r2SCAN+rVV10 gives the reaction La-O + H2 → La-H + H-O of one molecule with one La-O bond in amorphous phase of LaAlO3 (one typical bond of length 2.68 Å, attacked La linked to 6 O, leaving O linked to 1 Al and 3 La making 92°, 100° and 141° with the bond, molecule in place, unreacted) (remark: a learned potential made the glass; other bonds change too) a Bader charge of the attacked La of 2.20 e, a Bader charge of the leaving O of -1.51 e, a Bader charge of the molecule's attacking H of 0.02 e and a Bader charge of the transferred H of -0.06 e.
HISS predicts that vanadium (V, which isn't a vacancy) on Si's site next to interstitial H in 4H-SiC [P63mc] (on the quasi-cubic site of Si, net spin 1 μB at charge -1 and 2 μB at charge -2) has a mass-weighted displacement ΔQ between the charge states (-1/-2) of 0.62 amu^½ Å and a largest displacement of an atom between the charge states (-1/-2) of 0.07 Å.